Simulation summary

ωB97M-V/C-PCM//B3LYP-D4 gives the oxidation of the silicon model compound SiH(SiH<sub>3</sub>)(OH)–H at the Si–H bond with AcOOH in water (3 further explicit waters, etchant at 1 mol/L, multistep oxidation) (remark: this method missed its lab check) a Gibbs energy barrier at 25 °C (largest rise from the reactants or any minimum reached first) of 106.0 kJ/mol and a log10 of the Eyring rate per bond in s⁻¹ (25 °C, 1 mol/L of etchant) of -5.8.

PBE0-D3(BJ)/SMD//B3LYP-D4 predicts that the Si(OH)<sub>3</sub>-NHSiH<sub>3</sub> + H2O reaction in aqueous solution (Si–N cleavage, silicon nitride cluster model) (6 further explicit waters, in pure water, associative path) (remark: this method missed its lab check; ωB97M-V's Si-N barriers are far below those from measured etch rates) has a Gibbs energy barrier at 25 °C (largest rise from the reactants or any minimum reached first) of 68.2 kJ/mol and a log10 of the Eyring rate per bond in s⁻¹ (25 °C, in pure water) of 0.8.

r2SCAN-D4/SMD//B3LYP-D4 gives aqueous-phase scission of the titanium–oxygen bond in TiF<sub>3</sub>-OTi(OH)<sub>3</sub> (a molecular model for TiO<sub>2</sub>) by the OH⁻ ion (3 further explicit waters, etchant at 1 mol/L, hydrolysis) (remark: this method missed its lab check; rough, as its top isn't a saddle; the metal has fewer neighbors than in many solids, so may react far more easily than its film; the metal may hold too few waters; ωB97M-V's barriers on metals are below measured ones; forms with a further bridge, which can be much lower, were left out) a Gibbs energy barrier at 25 °C (largest rise from the reactants or any minimum reached first) of 30.4 kJ/mol and a log10 of the Eyring rate per bond in s⁻¹ (25 °C, 1 mol/L of etchant) of 7.5.

r2SCAN-D4/SMD//B3LYP-D4 predicts that Si(NH<sub>2</sub>)(OH)<sub>2</sub>-NH<sub>2</sub> + HO<sub>2</sub>⁻ (O-O intact) in aqueous solution, Si-N bond cleavage (silicon nitride cluster model) (3 further explicit waters, etchant at 1 mol/L, a second alternative to the lowest path found, associative path) (remark: this method missed its lab check; ωB97M-V's Si-N barriers are far below those from measured etch rates) has a Gibbs energy barrier at 25 °C (largest rise from the reactants or any minimum reached first) of 36.7 kJ/mol.

r2SCAN-D4/SMD//B3LYP-D4 gives the aqueous cleavage of the Mo-O bond of MoO2(OH)-OMoO2OH (a cluster model of MoO3) by F⁻ (1 further explicit water, etchant at 1 mol/L, a path on which the metal first binds the new group) (remark: this method missed its lab check; the metal has fewer neighbors than in many solids, so may react far more easily than its film; the metal may hold too few waters; with so few waters the barrier may be far off; ωB97M-V's barriers on metals are below measured ones; forms with a further bridge, which can be much lower, were left out) a Gibbs energy barrier at 25 °C (largest rise from the reactants or any minimum reached first) of 25.6 kJ/mol and a log10 of the Eyring rate per bond in s⁻¹ (25 °C, 1 mol/L of etchant) of 8.3.

ωB97M-V/SMD//B3LYP-D4 predicts that the aqueous cleavage of the Si-Ge bond of SiH2(OH)-GeH3 (a cluster model of SiGe) by water (helped by H3PO4) (3 further explicit waters, etchant at 1 mol/L, direct path with no adduct) (remark: this method missed its lab check; ωB97M-V's barriers for Ge and SiGe are far above those from measured etch rates) has a Gibbs energy barrier at 25 °C (largest rise from the reactants or any minimum reached first) of 98.2 kJ/mol, a log10 of the Eyring rate per bond in s⁻¹ (25 °C, 1 mol/L of etchant) of -4.4 and a log10 of the second-order Eyring rate constant per bond in L mol⁻¹ s⁻¹ (25 °C, dilute limit) of -4.4.

ωB97M-V/SMD//B3LYP-D4 predicts that Sn–O bond cleavage in Sn(OH)-OSnOH (a cluster model of SnO) by H<sub>2</sub>O<sub>2</sub> in aqueous solution with the reagent's O–O bond left intact (3 further explicit waters, etchant at 1 mol/L, an alternative to the lowest path found, direct path with no adduct) (remark: this method missed its lab check; the metal has fewer neighbors than in many solids, so may react far more easily than its film; the metal may hold too few waters; ωB97M-V's barriers on metals are below measured ones; forms with a further bridge, which can be much lower, were left out) has a Gibbs energy barrier at 25 °C (largest rise from the reactants or any minimum reached first) of 42.5 kJ/mol.

ωB97M-V/C-PCM//B3LYP-D4 gives the neutral aqueous hydrolysis of Si(OH)<sub>3</sub>-F at the Si–F bond (6 further explicit waters, in pure water, associative path) (remark: this method missed its lab check) a Gibbs energy barrier at 25 °C (largest rise from the reactants or any minimum reached first) of 72.8 kJ/mol and a log10 of the Eyring rate per bond in s⁻¹ (25 °C, in pure water) of 0.0.

DLPNO-CCSD(T)/CBS//B3LYP-D4 plus ωB97M-V/SMD solvation gives aqueous-phase scission of the silicon–oxygen bond in SiF<sub>3</sub>-OSiH<sub>3</sub> (a molecular model for SiO<sub>2</sub>) by the OH⁻ ion (1 further explicit water, etchant at 1 mol/L, associative path) (remark: this method missed its lab check; with so few waters the barrier may be far off) a Gibbs energy barrier at 25 °C (largest rise from the reactants or any minimum reached first) of 84.3 kJ/mol and a log10 of the Eyring rate per bond in s⁻¹ (25 °C, 1 mol/L of etchant) of -2.0.

ωB97M-V/C-PCM//B3LYP-D4 gives Ti–O bond cleavage in TiF<sub>3</sub>-OTi(OH)<sub>3</sub> (a cluster model of TiO<sub>2</sub>) by HF in aqueous solution (3 further explicit waters, etchant at 1 mol/L, a path on which the metal first binds the new group) (remark: this method missed its lab check; the metal has fewer neighbors than in many solids, so may react far more easily than its film; the metal may hold too few waters; ωB97M-V's barriers on metals are below measured ones; forms with a further bridge, which can be much lower, were left out) a Gibbs energy barrier at 25 °C (largest rise from the reactants or any minimum reached first) of 51.2 kJ/mol and a log10 of the Eyring rate per bond in s⁻¹ (25 °C, 1 mol/L of etchant) of 3.8.

PBE0-D3(BJ)/SMD//B3LYP-D4 gives SiH<sub>3</sub>-OH(aq) hydrolysis via Si–O scission (3 further explicit waters, in pure water, an alternative to the lowest path found, direct path with no adduct) (remark: this method missed its lab check) a Gibbs energy barrier at 25 °C (largest rise from the reactants or any minimum reached first) of 85.0 kJ/mol.

PBE0-D3(BJ)/SMD//B3LYP-D4 predicts that Si–N bond rupture upon H<sub>3</sub>PO<sub>4</sub> attack on the silicon nitride model compound Si(NH<sub>2</sub>)<sub>3</sub>-NH<sub>2</sub> in aqueous media (2 further explicit waters, etchant at 1 mol/L, an alternative to the lowest path found, associative path) (remark: this method missed its lab check; ωB97M-V's Si-N barriers are far below those from measured etch rates) has a Gibbs energy barrier at 25 °C (largest rise from the reactants or any minimum reached first) of 54.0 kJ/mol.

r2SCAN-D4/SMD//B3LYP-D4 predicts that Si–O bond cleavage in the low-k organosilicate cluster model Si(OSiH<sub>3</sub>)(CH<sub>3</sub>)<sub>2</sub>–OSiH<sub>3</sub> by HF with HCl in aqueous solution (3 further explicit waters, etchant at 1 mol/L, its parts already together, an alternative to the lowest path found, direct path with no adduct) (remark: this method missed its lab check) has a Gibbs energy barrier at 25 °C (largest rise from the reactants or any minimum reached first) of 78.5 kJ/mol.

LC-ωPBE-D3(BJ)/SMD//B3LYP-D4 gives the aqueous cleavage of the Si-O bond of Si-OH at a corner of the cage Si4O6, whose other corners bear H (a cluster model of SiO2) by OH⁻ (3 further explicit waters, etchant at 1 mol/L, a second alternative to the lowest path found, associative path) (remark: this method missed its lab check) a Gibbs energy barrier at 25 °C (largest rise from the reactants or any minimum reached first) of 66.2 kJ/mol.

r2SCAN-D4/SMD//B3LYP-D4 predicts that the aqueous oxidation of the Si-Si bond of SiH2(OH)-SiF3 (a cluster model of silicon) by HO2⁻ (3 further explicit waters, etchant at 1 mol/L, multistep oxidation) (remark: this method missed its lab check; counts from a minimum that may not be reached) has a Gibbs energy barrier at 25 °C (largest rise from the reactants or any minimum reached first, even off the path) of 44.1 kJ/mol and a log10 of the Eyring rate per bond in s⁻¹ (25 °C, 1 mol/L of etchant) of 5.1.

LC-ωPBE-D3(BJ)/SMD//B3LYP-D4 predicts that the breaking of the silicon-silicon bond in SiH(SiH<sub>3</sub>)<sub>2</sub>-SiH<sub>3</sub> (a molecular model of silicon) by the OH⁻ ion in water (1 further explicit water, etchant at 1 mol/L, associative path) (remark: this method missed its lab check; with so few waters the barrier may be far off) has a Gibbs energy barrier at 25 °C (largest rise from the reactants or any minimum reached first) of 40.9 kJ/mol and a log10 of the Eyring rate per bond in s⁻¹ (25 °C, 1 mol/L of etchant) of 5.6.

DLPNO-CCSD(T)/CBS//B3LYP-D4 plus ωB97M-V/SMD solvation gives the oxidation of the silicon model compound Si(SiH<sub>3</sub>)<sub>2</sub>(OH)–H at the Si–H bond with ClO⁻ in water (3 further explicit waters, etchant at 1 mol/L, multistep oxidation) (remark: this method missed its lab check; only the oxidant's O transfer was searched, and its Cl transfer may be much faster) a Gibbs energy barrier at 25 °C (largest rise from the reactants or any minimum reached first) of 65.6 kJ/mol and a log10 of the Eyring rate per bond in s⁻¹ (25 °C, 1 mol/L of etchant) of 1.3.

ωB97M-V/C-PCM//B3LYP-D4 gives the cleavage by aqueous HCl of the Ge–N bond in a GeF<sub>3</sub>-NH<sub>2</sub> cluster modeling the oxidized surface of germanium nitride (3 further explicit waters, etchant at 1 mol/L, its parts already together, an alternative to the lowest path found, associative path) (remark: this method missed its lab check) a Gibbs energy barrier at 25 °C (largest rise from the reactants or any minimum reached first) of 90.2 kJ/mol.

ωB97M-V/SMD//B3LYP-D4 predicts that the aqueous cleavage of the Zn-O bond of Zn(OH)(H2O)2-OIn(OH)2(H2O) (a cluster model of an oxide of In, Ga, Zn or Sn, such as IGZO or ITO) by oxalic acid (3 further explicit waters, etchant at 1 mol/L, a path on which the metal first binds the new group) (remark: this method missed its lab check; the metal has fewer neighbors than in many solids, so may react far more easily than its film; the metal may hold too few waters; ωB97M-V's barriers on metals are below measured ones; forms with a further bridge, which can be much lower, were left out) has a Gibbs energy barrier at 25 °C (largest rise from the reactants or any minimum reached first) of 31.6 kJ/mol and a log10 of the Eyring rate per bond in s⁻¹ (25 °C, 1 mol/L of etchant) of 7.2.

DLPNO-CCSD(T)/CBS//B3LYP-D4 plus ωB97M-V/SMD solvation predicts that the aqueous oxidation of the Si-Si bond of SiH(OH)-SiH2 in the ring SiH(OH)(SiH2)3 (a cluster model of amorphous silicon) by H2O2 (3 further explicit waters, etchant at 1 mol/L, an alternative to the lowest path found, one-step oxidation) (remark: this method missed its lab check) has a Gibbs energy barrier at 25 °C (largest rise from the reactants or any minimum reached first) of 86.0 kJ/mol.

ωB97M-V/SMD//B3LYP-D4 predicts that Si(OH)<sub>3</sub>-OH(aq) hydrolysis via Si–O scission (1 further explicit water, in pure water, an alternative to the lowest path found, associative path) (remark: this method missed its lab check) has a Gibbs energy barrier at 25 °C (largest rise from the reactants or any minimum reached first) of 107.1 kJ/mol.

ωB97M-V/C-PCM//B3LYP-D4 gives the aqueous cleavage of the Ti-O bond of Ti(OH)F2-OTi(OH)3 (a cluster model of TiO2) by H3PO4 (3 further explicit waters, etchant at 1 mol/L, an alternative to the lowest path found, a path on which the metal first binds the new group) (remark: this method missed its lab check; the metal has fewer neighbors than in many solids, so may react far more easily than its film; the metal may hold too few waters; ωB97M-V's barriers on metals are below measured ones; forms with a further bridge, which can be much lower, were left out) a Gibbs energy barrier at 25 °C (largest rise from the reactants or any minimum reached first) of 68.0 kJ/mol.

r2SCAN-D4/SMD//B3LYP-D4 gives H<sub>2</sub>F<sub>3</sub>⁻-mediated Si–O bond scission in [Si(OH)<sub>3</sub>–OB(OH)<sub>3</sub>]⁻ (borosilicate glass cluster model) in water (3 further explicit waters, etchant at 1 mol/L, associative path) (remark: this method missed its lab check; continuum solvation is poor at so high a charge) a Gibbs energy barrier at 25 °C (largest rise from the reactants or any minimum reached first) of 47.5 kJ/mol and a log10 of the Eyring rate per bond in s⁻¹ (25 °C, 1 mol/L of etchant) of 4.5.

ωB97M-V/C-PCM//B3LYP-D4 predicts that the inter-triangle Si-O bond of SiF-O at a corner of prism Si<sub>6</sub>O<sub>9</sub> (other corners H, modelling SiO<sub>2</sub>), cleaved by HF in water (3 further explicit waters, etchant at 1 mol/L, associative path) (remark: this method missed its lab check) has a Gibbs energy barrier at 25 °C (largest rise from the reactants or any minimum reached first) of 66.5 kJ/mol and a log10 of the Eyring rate per bond in s⁻¹ (25 °C, 1 mol/L of etchant) of 1.1.